DFT results

r2SCAN gives Au1 Hf4 Rh1 in No. 123 a field gradient Vzz (Au) of -21.3 ×10²¹ V/m², a field gradient's asymmetry (Au) of 0.00, a quadrupole coupling size (Au) of 282 MHz and a highest NQR line (Au) of 141 MHz. r2SCAN predicts that Ca2RhIrSb2 in Ibam has a field gradient Vzz (Ir) of -10.7 ×10²¹ V/m², a field gradient's asymmetry (Ir) of 0.36, a quadrupole coupling size (Ir) of 212 MHz and a highest NQR line (Ir) of 108 MHz. r2SCAN predicts that Au1 C2 In1 V4 in No. 187 has a field gradient Vzz (Au) of -23.2 ×10²¹ V/m², a field gradient's asymmetry (Au) of 0.00, a quadrupole coupling size (Au) of 307 MHz and a highest NQR line (Au) of 154 MHz. r2SCAN predicts that Rh3IrZn in C2/m has a field gradient Vzz (Ir) of -5.84 ×10²¹ V/m², a field gradient's asymmetry (Ir) of 0.54, a quadrupole coupling size (Ir) of 115 MHz and a highest NQR line (Ir) of 60.4 MHz. r2SCAN gives Sr2Ca6RhAg in Fm-3m a field gradient Vzz (Sr) of 0.00 ×10²¹ V/m², a field gradient Vzz (Ca) of -3.50 ×10²¹ V/m², a field gradient's asymmetry (Ca) of 0.00, a quadrupole coupling size (Ca) of 3.45 MHz, a highest NQR line (Ca) of 0.739 MHz and a field gradient Vzz (Rh) of 0.00 ×10²¹ V/m². r2SCAN gives Sr6PtAu3 in P21/c a field gradient Vzz (Pt) of 4.17 ×10²¹ V/m² and a field gradient's asymmetry (Pt) of 0.65. r2SCAN predicts that Gd4IrIn in F-43m has a field gradient Vzz (Ir) of 27.7 ×10²¹ V/m², a field gradient's asymmetry (Ir) of 0.27, a quadrupole coupling size (Ir) of 547 MHz and a highest NQR line (Ir) of 277 MHz. r2SCAN gives Ge2 La1 Pt1 in No. 71 a field gradient Vzz (Pt) of 9.42 ×10²¹ V/m² and a field gradient's asymmetry (Pt) of 0.83. r2SCAN+U+rVV10 predicts that Au2 Br6 Mn1 in No. 15 has a field gradient Vzz (Au) of 16.0 ×10²¹ V/m² and a field gradient's asymmetry (Au) of 0.69. r2SCAN gives Pt1 Ru2 Zr3 in No. 123 a field gradient Vzz (Pt) of -2.72 ×10²¹ V/m² and a field gradient's asymmetry (Pt) of 0.00. r2SCAN gives Pt2 Ru3 V4 in No. 12 a field gradient Vzz (Pt) of 12.1 ×10²¹ V/m² and a field gradient's asymmetry (Pt) of 0.39. r2SCAN+rVV10 gives K3HgI3 in R-3 a field gradient Vzz (Hg) of 2.10 ×10²¹ V/m² and a field gradient's asymmetry (Hg) of 0.00.